DFT results

* orthorhombic CsCaI₃(010) slab [Pnma, No. 62], outermost layer CsI, subsurface I, from the bulk band edges: r²SCAN+rVV10 E_vac − E_VBM 5.57 eV
* InGa3N4 [P-43m], In vacancy: r²SCAN with HSE06 band edges photoluminescence linewidth at 300 K for recombination of a valence-band hole with the defect in charge state -1 0.37 eV